Calculated properties

- rearranged form of amorphous SiO2 with F, one impact of a neutral 15 eV Ar atom, incident along the normal, aimed at a point 0.1 Å from the middle of the widest gap between the top atoms, on a line that passes 1.84 Å from F 0.5 Å below the top and 1.56 Å from O 1.2 Å below the top, slab at 0 K, depths below the host's highest atom, negative above it: r2SCAN molecular dynamics (remark: one trajectory, not a mean; a learned potential made the glass) projectile nearest-neighbour distance after 1.3 fs 3.26 Å, projectile nearest-neighbour distance after 8.9 fs 2.75 Å, projectile nearest-neighbour distance after 16.6 fs 2.33 Å, projectile nearest-neighbour distance after 24.7 fs 2.12 Å, projectile nearest-neighbour distance after 33.7 fs 2.11 Å, projectile nearest-neighbour distance after 43.4 fs 2.52 Å
- Mo(110) without adsorbates, one impact of a neutral 15 eV Ar atom, normal incidence, impact parameters 0.87 Å to top-layer Mo and 0.84 Å to Mo at depth 2.1 Å, slab at 0 K, depth measured from the topmost host atom, positive inward: r2SCAN molecular dynamics (remark: one trajectory, not a mean) projectile nearest-neighbour distance after 49.4 fs 2.16 Å, projectile nearest-neighbour distance after 63.6 fs 2.31 Å, projectile nearest-neighbour distance after 76.3 fs 2.60 Å, projectile nearest-neighbour distance after 88.3 fs 3.05 Å, projectile nearest-neighbour distance after 111.8 fs 4.00 Å, projectile nearest-neighbour distance after 123.4 fs 4.37 Å
- bare W(100), one impact of a neutral 15 eV He atom, incident along the normal, on a line that passes 0.19 Å from W 1.5 Å below the top and 0.21 Å from W 4.7 Å below the top, slab at 0 K, depths below the host's highest atom, negative above it: r2SCAN molecular dynamics (remark: one trajectory, not a mean) projectile nearest-neighbour distance after 14.7 fs 1.14 Å, projectile nearest-neighbour distance after 18.3 fs 1.77 Å, projectile nearest-neighbour distance after 23.8 fs 1.98 Å, projectile nearest-neighbour distance after 26.4 fs 2.30 Å, projectile nearest-neighbour distance after 28.9 fs 2.75 Å, projectile nearest-neighbour distance after 33.9 fs 3.82 Å
- pristine Si(100) in the p(2×2) asymmetric-dimer structure, one impact of a neutral 50 eV Ar atom, incident at 75° from the normal, on a line that passes 1.56 Å from Si at the top and 1.55 Å from Si 0.7 Å below the top, slab at 0 K, depths below the host's highest atom, negative above it: r2SCAN molecular dynamics (remark: one trajectory, not a mean) projectile nearest-neighbour distance after 25.9 fs 2.85 Å, projectile nearest-neighbour distance after 30.1 fs 2.34 Å, projectile nearest-neighbour distance after 38.8 fs 1.79 Å, projectile nearest-neighbour distance after 52 fs 2.85 Å, projectile nearest-neighbour distance after 79.2 fs 2.75 Å, projectile nearest-neighbour distance after 106.1 fs 3.30 Å
- Pt(111) without adsorbates, one impact of a neutral 6.8 eV Xe atom, polar angle of incidence 30°, impact parameters of 1.76 Å and 1.02 Å with respect to two first-layer Pt atoms, surface temperature 0 K, depth counted downward from the top host atom: r2SCAN molecular dynamics (remark: one trajectory, not a mean) projectile nearest-neighbour distance after 113.7 fs 2.38 Å, projectile nearest-neighbour distance after 149.7 fs 2.46 Å, projectile nearest-neighbour distance after 215.7 fs 3.40 Å, projectile nearest-neighbour distance after 245.7 fs 3.57 Å, projectile nearest-neighbour distance after 275.7 fs 3.82 Å, projectile nearest-neighbour distance after 335.7 fs 4.51 Å
- bare monoclinic HfO2(-111), one impact of a neutral 50 eV Ar atom, incident along the normal, aimed at a point 0.1 Å from the middle of the widest gap between the top atoms, on a line that passes 0.30 Å from O 2.0 Å below the top and 1.78 Å from Hf 1.5 Å below the top, slab at 0 K, depths below the host's highest atom, negative above it: r2SCAN molecular dynamics (remark: one trajectory, not a mean) projectile nearest-neighbour distance after 0.8 fs 3.46 Å, projectile nearest-neighbour distance after 5 fs 3.01 Å, projectile nearest-neighbour distance after 9.2 fs 2.64 Å, projectile nearest-neighbour distance after 13.4 fs 2.41 Å, projectile nearest-neighbour distance after 17.7 fs 1.99 Å, projectile nearest-neighbour distance after 22.5 fs 1.49 Å